Computed values

1. cubic YRh2 (100) deposited on orthorhombic Ca3VN3 (100): r2SCAN+rVV10 with HSE06 band edges (remark: this method failed a lab check: a barrier's change between two metals on one substrate) electron barrier 0.659 eV, hole barrier 1.25 eV
2. cubic Cu (111) deposited on hexagonal SrCuAs (0001): r2SCAN+rVV10 with HSE06 band edges (remark: this method failed a lab check: a barrier's change between two metals on one substrate) electron barrier 0.760 eV, hole barrier -0.235 eV
3. tetragonal In (110) deposited on cubic BN (110): r2SCAN+rVV10 with HSE06 band edges (remark: this method failed a lab check: a barrier's change between two metals on one substrate) electron barrier 2.51 eV, hole barrier 3.28 eV
4. β-gallia-type Al2O3 (100)–In (101) interface: r2SCAN+rVV10 with HSE06 band edges electron barrier 2.39 eV
5. TiSi2/Ga2AsP (110) Schottky contact: r2SCAN with HSE06 band edges (remark: this method failed a lab check: a barrier's change between two contacts on one III–V crystal; this method failed a lab check: a barrier's change between two nitrides or other such compounds on Si or Ge) electron barrier 1.01 eV, hole barrier 0.800 eV
6. Im-3m W(100) on P21/c TaON(11-1): r2SCAN+rVV10 with HSE06 band edges (remark: this method failed a lab check: a barrier's change between two metals on one substrate) electron barrier 0.557 eV, hole barrier 2.52 eV
7. hexagonal Tc (0001) deposited on orthorhombic Li3PO4 (100): r2SCAN+rVV10 with HSE06 band edges (remark: this method failed a lab check: a barrier's change between two metals on one substrate) electron barrier 3.58 eV, hole barrier 4.38 eV
8. orthorhombic IrSi (010) deposited on orthorhombic Al4CO4 (010): r2SCAN+rVV10 with HSE06 band edges (remark: this method failed a lab check: a barrier's change between two metals on one substrate) electron barrier 1.88 eV, hole barrier 3.33 eV
9. cubic TbHg (100) deposited on rhombohedral LiNbO3 (11-20): r2SCAN+rVV10 with HSE06 band edges (remark: this method failed a lab check: a barrier's change between two metals on one substrate; 4f levels left out) electron barrier 0.460 eV, hole barrier 4.58 eV
10. Al (110)/single-layer arsenene contact: r2SCAN+rVV10 with HSE06 band edges (remark: this method failed a lab check: a barrier's change between two contacts, against spectra) electron barrier 0.623 eV, hole barrier 1.48 eV
11. rhombohedral PtCoO2 (01-12) deposited on orthorhombic BaB2Se6 (001): r2SCAN+rVV10 with HSE06 band edges (remark: this method failed a lab check: a barrier's change between two metals on one substrate) electron barrier 1.97 eV, hole barrier 0.615 eV
12. Ti2AlC/InP (001) Schottky contact: r2SCAN with HSE06 band edges (remark: this method failed a lab check: a barrier's change between two contacts on one III–V crystal; this method failed a lab check: a barrier's change between two nitrides or other such compounds on Si or Ge) electron barrier 0.189 eV, hole barrier 1.15 eV
13. cubic NdHg (111) deposited on cubic HfO2 (111): r2SCAN+rVV10 with HSE06 band edges (remark: this method failed a lab check: a barrier's change between two metals on one substrate; 4f levels left out) electron barrier 0.734 eV, hole barrier 4.70 eV
14. hexagonal MoP (10-10) deposited on cubic Ho2O3 (100): r2SCAN+rVV10 with HSE06 band edges (remark: this method failed a lab check: a barrier's change between two metals on one substrate; 4f levels left out) electron barrier 2.15 eV, hole barrier 3.39 eV
15. TaN (10-10) (P-6m2) deposited on orthorhombic GaO2H (100): r2SCAN+rVV10 with HSE06 band edges (remark: this method failed a lab check: a barrier's change between two metals on one substrate) electron barrier 2.10 eV, hole barrier 3.43 eV
16. W (100) (Pm-3n) deposited on tetragonal BiOF (001): r2SCAN+rVV10 with HSE06 band edges (remark: this method failed a lab check: a barrier's change between two metals on one substrate) electron barrier 0.480 eV, hole barrier 3.72 eV